Q: What does r2SCAN+rVV10 give for Ir_4 adsorbed on TMS-functionalized α-cristobalite SiO2(101) (2.4 O-TMS and 2.4 OH groups per nm²) (adsorbed without reacting with the surface) (remark: this method missed its lab check; may include a change of the surface itself; an atom lies within the surface; rests on an intact structure that is metastable against reacting with the surface; the flat form isn't level)?
A: The energy of the heaped or upright form less the flat-lying form is 0.36 eV.